crystal  system  functional  remark  result
Li–Pd pair (neutral atoms, isolated)  lowest electronic state found, head-on collision, by centre-of-mass energy  scalar-relativistic Hartree-Fock  not checked against measurements  minimum internuclear distance at a collision energy of 1000 eV 0.3234 angstrom; minimum internuclear distance at a collision energy of 3000 eV 0.1904 angstrom
an isolated pair of neutral Mg and As atoms  lowest electronic state found, head-on collision, by centre-of-mass energy  scalar-relativistic CCSD(T)  not checked against measurements  minimum internuclear distance at a collision energy of 1 eV 1.990 angstrom; minimum internuclear distance at a collision energy of 3 eV 1.807 angstrom; minimum internuclear distance at a collision energy of 10 eV 1.530 angstrom; minimum internuclear distance at a collision energy of 30 eV 1.207 angstrom; minimum internuclear distance at a collision energy of 100 eV 0.903 angstrom; minimum internuclear distance at a collision energy of 300 eV 0.685 angstrom
Zr–Os pair (neutral atoms, isolated)  lowest electronic state found, head-on collision, by centre-of-mass energy  scalar-relativistic CCSD(T)  not checked against measurements; lacks spin-orbit coupling, which matters here  minimum internuclear distance at a collision energy of 1 eV 1.642 angstrom; minimum internuclear distance at a collision energy of 3 eV 1.604 angstrom; minimum internuclear distance at a collision energy of 100 eV 1.155 angstrom
Mo–Te pair (neutral atoms, isolated)  lowest electronic state found, head-on collision, by centre-of-mass energy  scalar-relativistic MP2  not checked against measurements  minimum internuclear distance at a collision energy of 1 eV 1.990 angstrom; minimum internuclear distance at a collision energy of 3 eV 1.903 angstrom; minimum internuclear distance at a collision energy of 10 eV 1.734 angstrom; minimum internuclear distance at a collision energy of 30 eV 1.523 angstrom; minimum internuclear distance at a collision energy of 100 eV 1.231 angstrom; minimum internuclear distance at a collision energy of 300 eV 0.962 angstrom
B–K pair (neutral atoms, isolated)  lowest electronic state found, head-on collision, by centre-of-mass energy  scalar-relativistic ωB97M-V  not checked against measurements  minimum internuclear distance at a collision energy of 1 eV 1.862 angstrom; minimum internuclear distance at a collision energy of 3 eV 1.623 angstrom; minimum internuclear distance at a collision energy of 10 eV 1.262 angstrom; minimum internuclear distance at a collision energy of 30 eV 0.991 angstrom; minimum internuclear distance at a collision energy of 100 eV 0.732 angstrom; minimum internuclear distance at a collision energy of 300 eV 0.4902 angstrom
an isolated pair of neutral Sn and Au atoms  lowest electronic state found, head-on collision, by centre-of-mass energy  scalar-relativistic r²SCAN  not checked against measurements  minimum internuclear distance at a collision energy of 1000 eV 0.763 angstrom; minimum internuclear distance at a collision energy of 3000 eV 0.561 angstrom
B–Pd pair (neutral atoms, isolated)  lowest electronic state found, head-on collision, by centre-of-mass energy  scalar-relativistic CCSD(T)  not checked against measurements  minimum internuclear distance at a collision energy of 1 eV 1.329 angstrom; minimum internuclear distance at a collision energy of 3 eV 1.274 angstrom; minimum internuclear distance at a collision energy of 10 eV 1.153 angstrom; minimum internuclear distance at a collision energy of 30 eV 0.990 angstrom; minimum internuclear distance at a collision energy of 300 eV 0.588 angstrom; minimum internuclear distance at a collision energy of 1000 eV 0.3848 angstrom
Sn–Bi pair (neutral atoms, isolated)  lowest electronic state found, head-on collision, by centre-of-mass energy  scalar-relativistic Hartree-Fock  not checked against measurements  minimum internuclear distance at a collision energy of 300 eV 1.050 angstrom; minimum internuclear distance at a collision energy of 1000 eV 0.785 angstrom; minimum internuclear distance at a collision energy of 3000 eV 0.575 angstrom
Sc–W pair (neutral atoms, isolated)  lowest electronic state found, head-on collision, by centre-of-mass energy  scalar-relativistic LDA  not checked against measurements  minimum internuclear distance at a collision energy of 300 eV 0.836 angstrom; minimum internuclear distance at a collision energy of 1000 eV 0.615 angstrom; minimum internuclear distance at a collision energy of 3000 eV 0.4396 angstrom
B–P pair (neutral atoms, isolated)  lowest electronic state found, head-on collision, by centre-of-mass energy  scalar-relativistic CCSD(T)  not checked against measurements  minimum internuclear distance at a collision energy of 1000 eV 0.2761 angstrom
an isolated pair of neutral F and Te atoms  lowest electronic state found, head-on collision, by centre-of-mass energy  scalar-relativistic PBE0  not checked against measurements  minimum internuclear distance at a collision energy of 1000 eV 0.4869 angstrom; minimum internuclear distance at a collision energy of 3000 eV 0.3193 angstrom
an isolated pair of neutral Ge atoms  lowest electronic state found, head-on collision, by centre-of-mass energy  scalar-relativistic ωB97M-V  not checked against measurements  minimum internuclear distance at a collision energy of 1000 eV 0.581 angstrom; minimum internuclear distance at a collision energy of 3000 eV 0.4048 angstrom